DFT results

Within DFT (PBE), a Cd-for-Ga substitution in iron gallium oxide (Fe₃GaO₆) (R3) (1/4 substitution) is found to have a substitution energy of 2.62 eV.
Within rSCAN, Cu₃TaSe₂S₂ (Cmm2) (remark: doubtful: it includes the strain energy of another functional's geometry) is found to have an energy of mixing from Cu3TaS4 and Cu3TaSe4 in the P-43m structure of -3.405 meV/atom.